First-principles data

formula; symmetry; functional; result; experiment
Ge3Sn6C; #160; GGA-PBEsol; density of states N(E) averaged over approximately EF ± 0.2 eV 0.181 states/eV per atom; -
CdS; #160; GGA-PBEsol; me* 0.12 m₀; CdS (wurtzite, P63mc): electron mass 0.205 m_e (single crystal, exciton magneto-absorption)
ordered Mg1.5Cd0.5SnO3; #99; r2SCAN+rVV10; heat of formation -1.83 eV/atom; -
Mn2RuGa; P4/mmm; DFT-LDA; "density of states N(E) averaged over approximately EF ± 0.4 eV 0.804 states/eV per atom; largest single-site spin moment (m_max) 2.825 μB"; -